We ran r2SCAN meta-GGA on Ba(BF4)F (space group Pmn21) (remark: has imaginary modes) and found that its highest phonon frequency is 1246 cm-1 and its highest longitudinal phonon frequency at gamma is 1246 cm-1.
When Sc2Zr3Fe2 (space group C2/m, monoclinic) is calculated with r2SCAN meta-GGA, the mean on site force constant (Sc) is 82 N/m, the mean on site force constant (Zr) is 117 N/m and the mean on site force constant (Fe) is 95 N/m.
When p-type transport in K3Ag3As2 (space group R-3m, rhombohedral) is calculated with HSE06 + SOC, the highest power factor over relaxation time (300 K) is 14 ×10¹⁰ W/(m K² s), the highest power factor over relaxation time (600 K) is 34 ×10¹⁰ W/(m K² s) and the highest power factor over relaxation time (900 K) is 49 ×10¹⁰ W/(m K² s).
We ran r2SCAN and r2SCAN+rVV10 on NH4CdPO4·H2O (space group Pnma, orthorhombic) (remark: has imaginary modes) and found that its electronic permittivity is 2.65, its refractive index is 1.63, its birefringence is 0.037, its reflectance below the gap is 0.057, its electronic polarisability is 10.7 Å³ per formula unit and its highest polar longitudinal frequency is 3534 cm-1.
We ran r2SCAN meta-GGA on CuPt2S4 (space group P2/m) and found that its rms displacement along one axis (S, 0 K) is 4.5 pm, its rms displacement along one axis (S, 300 K) is 7.4 pm, its rms displacement along one axis (Cu, 0 K) is 5.0 pm, its rms displacement along one axis (Cu, 300 K) is 10.9 pm, its rms displacement along one axis (Pt, 0 K) is 2.8 pm and its rms displacement along one axis (Pt, 300 K) is 6.4 pm.
We ran r2SCAN meta-GGA on CdSiAsP (space group Cc, monoclinic) and found that its electron Frohlich coupling is 0.237, its electron polaron binding is 8.0 meV, its electron polaron mass is 0.37 m_e, its hole Frohlich coupling is 0.213, its hole polaron binding is 7.1 meV and its hole polaron mass is 0.25 m_e.
We ran HSE06 hybrid DFT on p-type transport in Li3DySb2 (space group P-3m1, trigonal) and found that its highest power factor over relaxation time (300 K) is 3.7 ×10¹⁰ W/(m K² s), its highest power factor over relaxation time (600 K) is 13 ×10¹⁰ W/(m K² s) and its highest power factor over relaxation time (900 K) is 28 ×10¹⁰ W/(m K² s).
When Ba2Ca2As2O (space group I4/mmm, tetragonal) (at 600 K) is calculated with r2SCAN+rVV10, the median speed (heat carriers along the best direction) is 1.9 km/s and the median lifetime (heat carriers along the best direction) is 4.9 ps.
We ran r2SCAN + SOC on p-type transport in Ba3Bi2O8 (space group R-3m, rhombohedral) and found that its Seebeck coefficient at 300 K (doping 1e+18 per cm³) is 582 μV/K, its Seebeck coefficient at 300 K (doping 1e+19 per cm³) is 386 μV/K, its Seebeck coefficient at 300 K (doping 1e+20 per cm³) is 202 μV/K and its Seebeck coefficient at 300 K (doping 1e+21 per cm³) is 96 μV/K.
We ran r2SCAN meta-GGA on Sr2P2TeO9 (space group P-1, triclinic) (at 600 K) and found that its frequency below which heat is carried (50%) is 45 cm-1 and its frequency below which heat is carried (90%) is 291 cm-1.
We ran r2SCAN meta-GGA on Cm6HfO12 (space group R-3, rhombohedral) and found that its mean phonon frequency is 266 cm-1, its Debye temperature of the mean phonon frequency is 511 K, its widest phonon gap is 145 cm-1, its zero point energy is 49.5 meV/atom and its isochoric specific heat at 298 K is 0.218 J/(g K).
We ran PBEsol on HSE06 bands + SOC on n-type carriers in chalcopyrite CuBSe2 and found that its conductivity mass at 300 K (a) is 0.35 m_e and its conductivity mass at 300 K (c) is 0.63 m_e.